Calculated properties

Q: What does GGA-PBEsol give for a V_As[0] center in GaB2As2Sb (Cm) (30 atoms per supercell, pure elements as reference) (remark: doubtful: a label or description may not fit the structure that was computed)?
A: The formation energy is -0.01 eV.

Task: estimate the r²SCAN result for a V_Ti[0] center (site 1 of 3) in Ti4CoCu3 (I4mm) (32 atoms per supercell, pure elements as reference).
Answer: formation energy 3.46 eV